DFT results

formula & symmetry & system & functional & result \\
\hline
SnPt4Te10 (tin platinum telluride) & C2/m & at 3 GPa & r2SCAN+D3(BJ) & atomic volume 24.8 Å³/atom \\
Pb2Hg3SnS6 (lead mercury tin sulfide) & P3m1 & - & GGA-PBEsol & calculated density 8.153 g/cm³; mean NN distance 2.795 angstrom; unit-cell edge length a 4.013 angstrom; unit-cell parameter c 19.38 angstrom; ⟨d_NN⟩ (Hg site, 6-fold coordination) 2.773 angstrom \\